{"formula": "Na4Al3Si3O12(O2)", "sg": "C2", "xc": "r2SCAN", "volume [Å^3/atom]": 14.2}
{"formula": "Li5Fe3N4", "sg": "I-42m", "xc": "r2SCAN", "volume [Å^3/atom]": 9.4}
{"formula": "MoTeS", "sg": "Pmma", "xc": "r2SCAN+D4", "volume [Å^3/atom]": 22.2}
{"formula": "CrFeCoAl", "sg": "F-43m", "xc": "r2SCAN", "volume [Å^3/atom]": 11.8}